{"formula": "gaseous IrBr", "case": "name: iridium monobromide", "xc": "binary-encounter-Bethe (BEB) theory on Hartree-Fock orbitals with an ωB97M-V threshold", "remark": "not checked against measurements; Hartree-Fock's electronic state may differ from DFT's", "σ_ion (total, electron impact, 70 eV) [Å²]": 10.4, "σ_ion (total, electron impact, 100 eV) [Å²]": 9.88, "σ_ion (total, electron impact, 200 eV) [Å²]": 7.70, "σ_ion (total, electron impact, 500 eV) [Å²]": 4.48, "σ_ion (total, electron impact, 1000 eV) [Å²]": 2.70}
{"formula": "gaseous HfCl3(OPh)", "case": "name: trichloro(phenoxo)hafnium", "xc": "binary-encounter-Bethe (BEB) theory on Hartree-Fock orbitals with an ωB97M-V threshold", "remark": "not checked against measurements; Hartree-Fock's electronic state may differ from DFT's", "σ_ion (total, electron impact, 70 eV) [Å²]": 25.1, "σ_ion (total, electron impact, 100 eV) [Å²]": 24.6, "σ_ion (total, electron impact, 200 eV) [Å²]": 19.6, "σ_ion (total, electron impact, 500 eV) [Å²]": 11.6, "σ_ion (total, electron impact, 1000 eV) [Å²]": 7.01}
{"formula": "gaseous GeCl3(dmp)", "case": "name: trichloro(3-dimethylaminopropyl)germane", "xc": "binary-encounter-Bethe (BEB) theory on Hartree-Fock orbitals with an ωB97M-V threshold", "remark": "not checked against measurements", "σ_ion (total, electron impact, 70 eV) [Å²]": 26.7, "σ_ion (total, electron impact, 100 eV) [Å²]": 25.9, "σ_ion (total, electron impact, 200 eV) [Å²]": 20.4, "σ_ion (total, electron impact, 500 eV) [Å²]": 11.8, "σ_ion (total, electron impact, 1000 eV) [Å²]": 7.15}
{"formula": "gaseous MoCl2(CO)", "case": "name: carbonyldichloromolybdenum", "xc": "binary-encounter-Bethe (BEB) theory on Hartree-Fock orbitals with an ωB97M-V threshold", "remark": "not checked against measurements; Hartree-Fock's electronic state may differ from DFT's; a ground state's spin is unsure", "σ_ion (total, electron impact, 70 eV) [Å²]": 13.2, "σ_ion (total, electron impact, 100 eV) [Å²]": 12.9, "σ_ion (total, electron impact, 200 eV) [Å²]": 10.4, "σ_ion (total, electron impact, 500 eV) [Å²]": 6.13, "σ_ion (total, electron impact, 1000 eV) [Å²]": 3.73}
{"formula": "gaseous InCl(NH2)", "case": "name: amidochloroindium", "xc": "binary-encounter-Bethe (BEB) theory on Hartree-Fock orbitals with an ωB97M-V threshold", "remark": "not checked against measurements", "σ_ion (total, electron impact, 70 eV) [Å²]": 9.72, "σ_ion (total, electron impact, 100 eV) [Å²]": 9.47, "σ_ion (total, electron impact, 200 eV) [Å²]": 7.66, "σ_ion (total, electron impact, 500 eV) [Å²]": 4.63, "σ_ion (total, electron impact, 1000 eV) [Å²]": 2.85}
{"formula": "gaseous SH(OMe)", "case": "name: hydrido(methoxo)sulfur", "xc": "binary-encounter-Bethe (BEB) theory on Hartree-Fock orbitals with an ωB97M-V threshold", "remark": "not checked against measurements", "σ_ion (total, electron impact, 70 eV) [Å²]": 7.94, "σ_ion (total, electron impact, 100 eV) [Å²]": 7.79, "σ_ion (total, electron impact, 200 eV) [Å²]": 6.24, "σ_ion (total, electron impact, 500 eV) [Å²]": 3.68, "σ_ion (total, electron impact, 1000 eV) [Å²]": 2.24}
{"formula": "gaseous PH2(NHtBu)", "case": "name: (tert-butylamino)phosphine", "xc": "binary-encounter-Bethe (BEB) theory on Hartree-Fock orbitals with an ωB97M-V threshold", "remark": "not checked against measurements", "σ_ion (total, electron impact, 70 eV) [Å²]": 16.9, "σ_ion (total, electron impact, 100 eV) [Å²]": 16.3, "σ_ion (total, electron impact, 200 eV) [Å²]": 12.8, "σ_ion (total, electron impact, 500 eV) [Å²]": 7.43, "σ_ion (total, electron impact, 1000 eV) [Å²]": 4.48}
{"formula": "gaseous FeCpH", "case": "name: (cyclopentadienyl)hydridoiron", "xc": "binary-encounter-Bethe (BEB) theory on Hartree-Fock orbitals with an ωB97M-V threshold", "remark": "not checked against measurements; Hartree-Fock's electronic state may differ from DFT's", "σ_ion (total, electron impact, 70 eV) [Å²]": 14.0, "σ_ion (total, electron impact, 100 eV) [Å²]": 13.7, "σ_ion (total, electron impact, 200 eV) [Å²]": 11.1, "σ_ion (total, electron impact, 500 eV) [Å²]": 6.73, "σ_ion (total, electron impact, 1000 eV) [Å²]": 4.15}